With ωB97X-V, we obtain for the reactant complex of the gas-phase protolysis Ni(acac)2 + HCOOH → Ni(HCOO)(acac) + Hacac (triplet; Hacac: acetylacetone (enol), acac: acetylacetonate) a Ni-O distance (bond that the reaction breaks) of 1.99 Å, a Ni-O Mayer bond order (bond that the reaction breaks) of 0.79, a H-O distance (bond that the reaction breaks) of 1.03 Å, a H-O Mayer bond order (bond that the reaction breaks) of 0.86, a Ni-O distance (bond that the reaction forms) of 2.13 Å and a Ni-O Mayer bond order (bond that the reaction forms) of 0.29.